At the DFT (LDA) level, Ti6CuNi (space group P4/mmm) (remark: doubtful: it includes the strain energy of another functional's geometry) shows an enthalpy of mixing ΔH_mix from the P4/mmm end members Ti3Cu and Ti3Ni of 10.73 meV per atom.